Calculated properties

At the r2SCAN meta-GGA level, Ca at the Ta position (Ca$_\text{Ta}$) in gamma′-Co$_3$Ta (1 in 8) shows a DOS near E$_F$ (about ±0.4 eV) of 0.943 states/eV per atom.

According to DFT (PBEsol), SnInNi$_6$ [P4/mmm, #123] has a DOS near E$_F$ (about ±0.4 eV) of 1.087 states/eV per atom, a spin polarisation of the electronic states near the Fermi level of -15.08 % and a highest spin moment of any atom of 0.156 μB.

According to mBEEF, CrNiP [P-62m] has a DOS near E$_F$ (about ±0.4 eV) of 0.441 states/eV per atom, a spin polarisation of the electronic states near the Fermi level of 38.43 % and a highest spin moment of any atom of 2.929 μB.

According to vdW-DF2, Hf substituting for W in WMnRu2 [Fm-3m] (1 in 8) has a DOS near E$_F$ (about ±0.4 eV) of 0.687 states/eV per atom, a spin polarisation of the electronic states near the Fermi level of 26.57 %, a total spin magnetic moment of the cell of 34.74 μB and a highest spin moment of any atom of 3.357 μB.

According to HSE06 hybrid DFT, VCaB$_4$ [P6/mmm, #191] has a DOS near E$_F$ (about ±0.4 eV) of 0.271 states/eV per atom.

At the DFT (PBEsol) level, neutral antisite Rh on the Co sublattice (Rh$_\text{Co}$) (next to 8 Co and 4 Pt) in Pt$_2$Co$_5$Rh [I4/mmm, #139] (32-atom cell) shows a DOS near E$_F$ (about ±0.4 eV) of 1.285 states/eV per atom, a spin polarisation of the electronic states near the Fermi level of -34.25 %, a total spin magnetic moment of the cell of 38.42 μB and a highest spin moment of any atom of 1.868 μB.

At the DFT (PBEsol) level, Sr substituting for Y (Sr_Y) in Ni₄MnY [F-43m] (on 1 of 4 sublattice sites) shows a DOS near E$_F$ (about ±0.4 eV) of 0.855 states/eV per atom, a spin polarisation of the electronic states near the Fermi level of -34.89 %, a total spin magnetic moment of the cell of 22.45 μB and a highest spin moment of any atom of 3.961 μB.

According to DFT-LDA, Mn at the Ge position (Mn$_\text{Ge}$) in Fe$_{13}$Ge$_3$ [Pm-3m, #221] (1 in 6) has a DOS near E$_F$ (about ±0.4 eV) of 1.124 states/eV per atom, a spin polarisation of the electronic states near the Fermi level of 17.69 %, a total spin magnetic moment of the cell of 47.62 μB and a highest spin moment of any atom of 2.375 μB.